Calculated properties

1. [Au(C₂H₃N₃)₂]⁺(aq), linear, singlet, ligand bound by 2 ring N, protonated at ring N ×2; ligand, in any protonation state: 1,2,4-triazole: ωB97M-V/SMD//B3LYP-D4 with no outer waters Wiberg bond order between gold and the coordinated ring nitrogen 0.39